First-principles data

Ba4I5Cl3 (space group Pm, no. 6)
functional: DFT-LDA
formation energy: -2.43 eV/atom

Pb2Li6NaKO8 (space group P1, no. 1), cadmium on the lithium site (site 5 of 6), 1 of 12 replaced
functional: r2SCAN meta-GGA
lattice constant a: 5.929 Å
lattice constant b: 6.087 Å
lattice constant c: 6.837 Å
mean distance from the doped site to its 4 nearest neighbours: 2.169 Å
change in volume per atom: 3.887 %